Calculated properties

SiC3 (P-4m2) was studied in rev-vdW-DF2, where its θ_D from the mean sound velocity equals 1461 K.

In3P2As (Cm, No. 8) was studied in MACE-MPA-0 (machine-learned potential), where its θ_D from the mean sound velocity equals 257.4 K.

Within PBEsol, AlNbO4 (P21, No. 4) is found to have a θ_D from the mean sound velocity of 713.0 K.

In3GaH12 (R-3m, No. 166) was studied in r2SCAN, where its θ_D from the mean sound velocity equals 383.0 K.

Within GFN1-xTB (tight binding), GaN (P63/mmc, No. 194) is found to have a θ_D from the mean sound velocity of 374.0 K. Experiment gives GaN (P63mc) a Debye temperature of 608 K.

Within MACE-MPA-0 (machine-learned potential), Ca3ZnO4 (R-3m, No. 166) is found to have a θ_D from the mean sound velocity of 475.7 K.

w-BN (P63mc) was studied in r2SCAN, where its θ_D from the mean sound velocity equals 1940 K. When it is measured, the Debye temperature is 1460 K (w-BN (wurtzite)).

Within MACE-MPA-0 (machine-learned potential), SnSi11 (Cm) is found to have a θ_D from the mean sound velocity of 419.5 K.

Within r2SCAN, chalcopyrite-type ZnGeP2 is found to have a θ_D from the mean sound velocity of 443.4 K. In the lab, it shows a Debye temperature of 428 K (low-temperature limit, T to 0 K).

face-centered cubic Co was studied in r2SCAN, where its θ_D from the mean sound velocity equals 508.9 K. When it is measured, the Debye temperature is 410 K (cubic).

wurtzite SiGe (P63mc, No. 186) was studied in PBE, where its θ_D from the mean sound velocity equals 444.1 K.

Within PBEsol, CsTaTe3 (P63/mmc, No. 194) is found to have a θ_D from the mean sound velocity of 125.7 K.

MnTe (I-4m2, No. 119) was studied in PBEsol, where its θ_D from the mean sound velocity equals 144.8 K. When MnTe (hexagonal, P63/mmc) is measured, the Debye temperature is 160 K.

InGaAlAs3 (Imm2, No. 44) was studied in PET-OMat-S (machine-learned potential), where its θ_D from the mean sound velocity equals 295.2 K.

Al3P2Sb (P3m1, No. 156) was studied in r2SCAN, where its θ_D from the mean sound velocity equals 430.3 K.

Within PBE, AlYO3 (P3m1, No. 156) is found to have a θ_D from the mean sound velocity of 445.4 K.

Within PET-MAD-S 1.6 (machine-learned potential), Al5P4Sb (Imm2) is found to have a θ_D from the mean sound velocity of 450.9 K.

In2GaSb3 (Cm, No. 8) was studied in MACE-MPA-0 (machine-learned potential), where its θ_D from the mean sound velocity equals 197.0 K.

Within optB88-vdW, TiHfCN (P4/mmm, No. 123) is found to have a θ_D from the mean sound velocity of 672.9 K.

Within r2SCAN, YGa2InN4 (P2/m) is found to have a θ_D from the mean sound velocity of 481.3 K.

Within PET-OMAD-S+D3(BJ) (machine-learned potential), Sc3In2Al3N8 (Cm, No. 8) (Cm order with 67% unlike pairs) is found to have a θ_D from the mean sound velocity of 655.0 K.

Within PBEsol, InAl2Sb3 (P3m1, No. 156) is found to have a θ_D from the mean sound velocity of 246.3 K.

Within PW91, GeSnO4 (Cmmm, No. 65) is found to have a θ_D from the mean sound velocity of 592.8 K.

SiSn (P-6m2) was studied in r2SCAN, where its θ_D from the mean sound velocity equals 333.2 K.